First-principles data

tetragonal Ru₅Pt₄ (001) surface [I4/mmm, no. 139], 7.6 Å film by HSE06 hybrid DFT (remark: doubtful) => DOS within ~0.2 eV of EF 0.784 states/eV per atom
tetragonal YScTe (100) surface [P4/nmm, no. 129], 6.3 Å film by HLE17 => DOS within ~0.2 eV of EF 1.351 states/eV per atom
tetragonal MnCo₅ [P4/mmm, no. 123] by DFT (PBEsol) (remark: doubtful) => DOS within ~0.2 eV of EF 1.420 states/eV per atom, electron spin polarization in an energy window around EF -31.41 %, largest single-site spin moment (m_max) 1.644 μ_B
orthorhombic PuNiC₂ [Amm2, no. 38] by HSE06 hybrid DFT => DOS within ~0.2 eV of EF 0.267 states/eV per atom, electron spin polarization in an energy window around EF 28.47 %, largest single-site spin moment (m_max) 4.553 μ_B
tetragonal ZrCoBC (100) surface [P4/nmm, no. 129], 10.1 Å film by vdW-DF3-opt1 => DOS within ~0.2 eV of EF 0.500 states/eV per atom
Ti₂ZnAl₃, (100) thin film, about 8 Å thick (on the ordered crystal's own axes), with Ga for the outermost Al by r2SCAN meta-GGA => DOS within ~0.2 eV of EF 0.550 states/eV per atom
Ca2Au6Sb, (10-10) film, about 11 Å thick (on the ordered crystal's own axes), with Cu for the outermost Au by r2SCAN meta-GGA => DOS within ~0.2 eV of EF 0.342 states/eV per atom
orthorhombic Ti₃CN₂ (001) surface [Cmcm, no. 63], 8.5 Å film by HISS => DOS within ~0.2 eV of EF 0.233 states/eV per atom
MAX-phase Hf₂AlC (101̄0) surface, 11.2 Å film by vdW-DF3-opt2 => DOS within ~0.2 eV of EF 0.550 states/eV per atom
monoclinic Y₄RhNi (001) surface [C2/c, no. 15], 10.1 Å film by DFT (PBEsol) => DOS within ~0.2 eV of EF 0.998 states/eV per atom
hexagonal IrB₃ (112̄0) surface [P6₃/mmc, no. 194], 4.4 Å film by TM => DOS within ~0.2 eV of EF 0.475 states/eV per atom
tetragonal TaNb₄Mn₅ (101) surface [P4/mmm, no. 123], 11.9 Å film by HSE06 hybrid DFT => DOS within ~0.2 eV of EF 0.350 states/eV per atom
Ti4RhCo [P4/mmm] by DFT-LDA => DOS within ~0.2 eV of EF 0.742 states/eV per atom, largest single-site spin moment (m_max) 0.000 μ_B
FePdP [P4/nmm], (100) surface, 9.0 Å film by DFT (PBEsol) => DOS within ~0.2 eV of EF 0.851 states/eV per atom, electron spin polarization in an energy window around EF -13.67 %, largest single-site spin moment (m_max) 1.701 μ_B
tetragonal BaCuGe₃ (100) surface [I4mm, no. 107], 9.0 Å film by TM (remark: doubtful) => DOS within ~0.2 eV of EF 0.326 states/eV per atom
tetragonal TaNbC₂ [I4₁/amd, no. 141] by DFT (PBEsol) => DOS within ~0.2 eV of EF 0.339 states/eV per atom, GH 230.7 GPa, Hill-averaged Young's modulus 562.4 GPa, c11 769.1 GPa, c12 109.1 GPa, c13 121.2 GPa